Computed values

1. Rh4Y3Si4 [No. 71]: DFT-r2SCAN bulk resistivity times mean free path along the axis where the product is largest 37.5 ×10⁻¹⁶ Ω m²